Computed values

We ran PBEsol ΔSCF on r2SCAN+rVV10 geometries on a surface Hf atom (bonded to 6 O, and to O of the adsorbate; 1.6 Å below the adsorbate-free surface's top heavy atom) beside intact adsorbed SiMe3(OMe) on monoclinic HfO2(-111) hydroxylated to 2.3 bridged and 2.3 terminal OH groups/nm² (at a coverage of 0.76/nm²) (remark: its lab check passed, but had no case like this; its calibration, in a metal, may not carry over; at best metastable, as a reacted form is lower; less sure for a transition metal in a compound) and found that its binding energy E_b of the hafnium 4f7/2 level with respect to the vacuum level of the surface without adsorbates (calibrated to one measured line) is 21.23 eV. We ran PBEsol ΔSCF on r2SCAN+rVV10 geometries on a Hf atom (in C6H18HfN3; bonded to 3 N, and to O of the surface) of the adsorbed product of the step O-H* + Hf(NMe2)4 → O-Hf(NMe2)3* + HNMe2 on β-Si3N4 (0001) with surface densities of 6.0 nm⁻² for OH and 6.0 nm⁻² for NH (at a coverage of 0.67/nm²) (remark: its lab check passed, but had no case like this; the surface is metastable, as it has a lower form; its calibration, in a metal, may not carry over; the product may have lower forms; less sure for a transition metal in a compound) and found that its binding energy E_b of the hafnium 4f7/2 level with respect to the vacuum level of the surface without adsorbates (calibrated to one measured line) is 20.50 eV.